First-principles data

According to PBEsol, GdGa [Cmcm] (-0.5% biaxial strain in the (001) plane) has a longest Gd–X distance (X = first-shell neighbor) of 3.147 Å and an out-of-plane strain normal to (001) of 0.377 %.